Sc5RhGa4 (P4/mmm) was studied in DFT-PBEsol, where its volume per atom equals 17.8 Å^3/atom.
Within r²SCAN+rVV10, the neutral Sc vacancy (site 2 of 6) in yttrium scandium gallium nitride YSc6GaN8 (Pmm2) (relative to the pure elements, supercell of 32 atoms) is found to have an E_form of 10.18 eV.
Within DFT-HSE06, the (001) surface of CsAuSe2S (C2/c) (slab thickness = 7.0 Å) is found to have a theoretical minimum vertical band gap of 2.700 eV.
the calcium ruthenium iron phosphide CaRuFeP2 (I-4m2) was studied in DFT-PBEsol, where its cell parameter a equals 3.915 Å and its unit-cell edge length c equals 9.644 Å.
CsScS2 (R3m) was studied in DFT-PBEsol, where its heat of formation equals -1.76 eV/atom.
Within DFT (LDA), a (110) film of Fe2PtAu (about 8 Å thick) is found to have a vacuum work function of 5.27 eV.
CuClI (P-1) was studied in DFT-r2SCAN, where its cell parameter a equals 4.242 Å, its lattice constant b equals 6.522 Å, its unit-cell edge length c equals 6.850 Å, its D_calc equals 4.524 g cm⁻³, its ⟨dNN⟩ equals 2.372 Å and its minimum interatomic distance equals 2.281 Å.
Within DFT-PBEsol, LiMgLa2Au4Zn4 (C2/m) is found to have a density of states N(E) averaged over approximately EF ± 0.4 eV of 0.527 states/eV per atom, a polycrystalline shear modulus in the Voigt-Reuss-Hill approximation of 18.57 GPa, an E_Hill of 50.99 GPa, a frequency of the highest optical mode at Γ in the computed cell of 335.2 cm^-1, an alloy formation enthalpy from the P-3m1 parent compounds MgLaAu2Zn2 and LiLaAu2Zn2 of 0.553 meV/atom and a ν (Hill average) of 0.373.
Within DFT-HSE06, a neutral Hf-on-Fe antisite in intermetallic Hf2V3Fe (R-3m) (relative to the pure elements, supercell of 24 atoms) (remark: doubtful: it includes the strain energy of another functional's geometry) is found to have an E_form of 0.92 eV.
the yttrium rhodium phosphide YRh3P (I4mm) was studied in r²SCAN+SOC, where its density of states N(E) averaged over approximately EF ± 0.2 eV equals 0.485 states/eV per atom.
Cl incorporated on the S sublattice (2-fold site) in rubidium iron sulfide RbFeS2 (C2/m) (1-in-20 replacement) was studied in N12-SX (remark: doubtful), where its theoretical maximum bandgap in the neighbourhood of the Fermi energy equals 1.726 eV and its theoretical energy gap between occupied and unoccupied states equals 1.726 eV.
The neutral Te vacancy (site 2 of 3) in ordered MoSe1.25Te0.75 (Pm) (relative to the pure elements, supercell of 24 atoms) was studied in PET-OMat-S (machine-learned potential) (remark: doubtful: it includes the strain energy of another functional's geometry), where its E_form equals 2.30 eV.
Within rev-vdW-DF2, Hf2CSb (P63/mmc) is found to have a density of states N(E) averaged over approximately EF ± 0.4 eV of 0.440 states/eV per atom.
Within WC, a neutral Se-on-B antisite in BPSe4 (I-4) (relative to the pure elements, supercell of 30 atoms) (remark: doubtful: it includes the strain energy of another functional's geometry) is found to have an E_form of 2.25 eV.
Within r²SCAN+D3(BJ)+SOC, Cu2HgSiSSe3 (Cm) is found to have a reciprocal of the direction-averaged inverse hole effective mass of 0.267 m_0.
The (110) surface of manganese nickel nitride MnNiN2 (I-42d) (slab thickness = 4.5 Å) was studied in HSEsol, where its density of states N(E) averaged over approximately EF ± 0.2 eV equals 0.400 states/eV per atom.
Within HSE03, intermetallic Ba2PtZn2 (C2/m) is found to have a density of states N(E) averaged over approximately EF ± 0.4 eV of 0.587 states/eV per atom.
Within CHGNet 0.3.0 (machine-learned potential), the (11-20) surface of terbium aluminum germanide TbAl2Ge2 (P-3m1) (slab thickness = 4.2 Å) is found to have an E_surf of 0.65 J m⁻².
La incorporated on the Mo sublattice in A15 trimolybdenum silicide (1-in-24 replacement) was studied in DFT-HSE06 (remark: doubtful: it includes the strain energy of another functional's geometry), where its ΔE_sub equals 4.08 eV.
The (110) surface of intermetallic MgHfZrZn (P4mm) (slab thickness = 8.7 Å) was studied in EV93, where its density of states N(E) averaged over approximately EF ± 0.2 eV equals 0.886 states/eV per atom.
A two-dimensional structure of Hf3Ti2S4Se6 (Cm) (layer count 2) was studied in r²SCAN+D3(BJ), where its electron affinity equals 5.46 eV.
intermetallic AgCu4Sn (F-43m) was studied in DFT-r2SCAN, where its cell parameter a equals 6.978 Å.
The neutral As vacancy (3-fold site) in barium gold zinc arsenide Ba3Au2Zn2As4 (P-3m1) (calculated in a cell of 33 atoms) was studied in DFT-r2SCAN, where its avg. 1NN radial relaxation around the defect (+ outward, − inward) equals -0.115 Å and its largest displacement of a host atom equals 0.115 Å.
Within DFT-HSE06, the neutral B vacancy in Na2B2Se7 (P-1) (calculated in a cell of 44 atoms) is found to have a theoretical maximum bandgap in the neighbourhood of the Fermi energy of 1.089 eV, a theoretical energy gap between occupied and unoccupied states of 1.089 eV, a total spin magnetic moment of the cell of 1 μ_B and a largest on-site spin moment of 0.353 μ_B.